According to HSE06+D3, an atomically thin sheet of trigonal Mg2VI6 in P-31m, #162 (1L) has an ionization potential of 6.50 eV.

According to HSE06, the (010) surface of Al4GaP3As2 in Cm (7.8 Å film) has an ionization potential of 6.02 eV.

At the LDA level, the (100) facet of orthorhombic magnesium sesquicarbide (Mg2C3) in Pnnm, #58 (15.8 Å thin film) shows an ionization potential of 4.80 eV.

At the r²SCAN level, a (110) slab of TiVO4 (~14 Å thick ({112} of the parent tetragonal lattice), outermost O replaced by Se) (remark: doubtful: the cell isn't fully relaxed) shows an ionization potential of 5.39 eV.

At the r2SCAN+D3(BJ) level, a sheet of RhSbSe4 in C2/m (2 layers) shows an ionization potential of 5.79 eV.

According to r²SCAN, the (100) surface of K2CuVSe4 in Fddd (5.5 Å film) has an ionization potential of 4.02 eV.

According to PBEsol, the (010) surface of In2GaSb3 in Imm2 (20.3 Å film) has an ionization potential of 4.43 eV.

At the r²SCAN level, the (0001) facet of hexagonal Ba3IrC3N3 in P63/m, #176 (11.4 Å thin film) shows an ionization potential of 1.85 eV.